Cu2Ga2Se3S (C2), (11-1) surface, ending in GaSe2 over Cu, from the bulk band edges | DFT-r2SCAN | VBM depth below vacuum 5.11 eV
AgAsF7 (Pnma) | DFT-r2SCAN | distance to the convex hull 0.0 meV per atom | cohesion energy 3.29 eV per atom | theoretical density 3.98 g/cc
Cs2PdI2Br4 (I4/mmm), (101) surface, ending in Cs over 2 Br, from the bulk band edges | DFT-HSE06 | VBM depth below vacuum 5.77 eV
calcium carbide (CaC2) (I4/mmm), (3 1 0) slab, top layer CaC2, then CaC2, from the bulk band edges | DFT-r2SCAN | VBM depth below vacuum 5.36 eV